formula & system & method & remark & result \\
\hline
(101) surface of α-cristobalite SiO2 with a single-silanol density of 4.9 nm⁻² & etch step (*O)3HfF + H2O(g) → (*O)2HfF(OH)···*OH (H2O adding across the Hf-O back bond; Hf in place of the reacting Si atom), lateral cell size: 1.63 nm² & rev-vdW-DF2//r2SCAN+rVV10 & r2SCAN+rVV10 missed its lab check on barriers & activation barrier (from the adsorbed state) 0.81 eV; transition-state energy (relative to the separated reactants) -0.21 eV; reverse barrier 0.09 eV \\
hydroxylated α-Al2O3(0001), with 15.3 bridging OH per nm² & reaction O-H* + B2H6 → O-B2H5* + H2 (first ligand exchange), 1.37 nm² cell & r2SCAN+rVV10 & this method missed its lab check on barriers; a lower path may exist; other bonds change too & activation barrier (from an intermediate) 2.11 eV; transition-state energy (relative to the separated reactants) 1.41 eV; reverse barrier (from the adsorbed products) 0.53 eV; overall barrier (largest rise from any state to a later one, desorption included) 2.11 eV \\
amorphous HfO2 with 6.7 OH/nm² & reaction OH* + pyrrole → NC4H4* + H2O, 1.19 nm² periodic slab model & rev-vdW-DF2//r2SCAN+rVV10 & r2SCAN+rVV10 missed its lab check on barriers; an approximate top, which may be no true saddle; one patch of a glass that a learned potential made & activation barrier (from the adsorbed state) 0.53 eV; transition-state energy (relative to the separated reactants) -0.17 eV \\
dimerized Si(100)-(2×1) surface saturated with one H atom per dimer atom & reaction Si-H* + GeCl4 → Si-GeCl3* + HCl, 1.18 nm² periodic slab model & r2SCAN+rVV10 & this method missed its lab check on barriers; other bonds change too & activation barrier (from the adsorbed state) 1.64 eV; transition-state energy (relative to the separated reactants) 1.32 eV \\
bare TiN(100) & reaction Ru(PhEt)(Et-chd) → Ru(PhEt)* + Et-chd* (Ru(PhEt)(Et-chd) = (1-ethyl-1,4-cyclohexadiene)(ethylbenzene)ruthenium) at a full inhibitor layer of ethanol (bound by EtOH → C2H5O* + ½ H2; 6.7 per nm²), 1.78 nm² cell & rev-vdW-DF2//r2SCAN+rVV10 & not checked against measurements; a surface atom is drawn up, over an unknown barrier; from a constrained structure, not a true saddle; its electronic state is in doubt & activation barrier (from the adsorbed state) 6.92 eV \\
pristine Ru(0001) & reaction C6H13S* → C6H12 + SH* at a full inhibitor layer of hexanethiol (bound by HexSH → C6H13S* + ½ H2; 5.7 per nm²), 1.57 nm² periodic slab model & r2SCAN+rVV10 & this method missed its lab check on layers' densities and losses; a lower path may exist & activation barrier 1.73 eV \\
H-covered 4H-SiC(0001) & reaction SiH4(g) + H* → SiH3* + H2(g) (exchange with a surface group; the molecule's Si atom gives one of its own H atoms to the leaving group, and takes the surface's) at a surface Si atom, 0.98 nm² cell & r2SCAN+rVV10 & not checked against measurements; the saddle covers only part of the step & activation barrier (from the adsorbed state) 2.37 eV; transition-state energy (relative to the separated reactants) 2.24 eV; reverse barrier (from the adsorbed products) 0.44 eV; overall barrier (largest rise from any state to a later one, desorption included) 2.37 eV \\
chlorine-terminated Ge(111) surface & reaction SiCl2(g) + Cl* → SiCl3* (insertion in a surface bond) at a surface Ge atom, 1.25 nm² simulation cell & HSE06-D3(BJ)//r2SCAN+rVV10 & not checked against measurements & activation barrier (from the adsorbed state) 0.40 eV; transition-state energy (relative to the separated reactants) 0.05 eV; reverse barrier 1.79 eV; overall barrier (largest rise from any state to a later one) 0.40 eV \\